When the V_Te^0 defect (next to 6 Sb) in a sheet of GST124 (vs. pure elements, 28 atoms/cell) is calculated with MACE-MPA-0 (machine-learned potential), the E_form is 1.34 eV. We ran LDA on the V_Fe^0 defect in CaFeSn3 in I4mm (vs. pure elements, 25 atoms/cell) (remark: doubtful: it includes the strain energy of another functional's geometry) and found that its E_form is 0.07 eV. When the (11-20) surface of TiTaZnC in R3m (4.6 Å film) is calculated with HSE06 (remark: doubtful: it includes the strain energy of another functional's geometry), the specific surface energy is 2.58 J/m^2. When an Ag3Sn(100) slab in Imm2 (d_slab = 7.8 Å) is calculated with LDA, the vacuum work function is 4.23 eV. When a neutral Cu vacancy in LaCuAuGe2 in I-4m2 (25-atom cell, from the pure elements) is calculated with HSE06 (remark: doubtful: it includes the strain energy of another functional's geometry), the E_form is 0.84 eV. We ran HSE06 on Ta2WB2 in P4/mbm (remark: doubtful: it includes the strain energy of another functional's geometry) and found that its E_form is -0.79 eV/atom. We ran HSE06 on an Ag2In(001) slab in Pnma (d_slab = 13.2 Å) (remark: doubtful) and found that its vacuum work function is 4.12 eV. We ran SevenNet-l3i5 (machine-learned potential) on Hf3Ti4N7 in R-3m and found that its E_form is -1.76 eV/atom. When a MgGa2GeN4(100) slab in I-42m (d_slab = 6.9 Å) is calculated with HSE06, the computed lowest direct band-gap energy E_dir is 0.842 eV. We ran HISS on ordered CoGa0.25Al0.75 in Pmmm and found that its mean density of states in a window of roughly ±0.4 eV centred on EF is 0.232 states/eV per atom. When Zn substituting for Cu in chalcopyrite CuInSe2 in I-42d (1 in 10) is calculated with r2SCAN+D3(BJ) (remark: doubtful: it includes the strain energy of another functional's geometry), the ΔE_sub is -0.05 eV. When the V_As^0 defect (site 3 of 4) in Ga6AlAs4Sb3 in Cm (vs. pure elements, 42 atoms/cell) is calculated with LDA (remark: doubtful: it includes the strain energy of another functional's geometry), the E_form is 3.32 eV.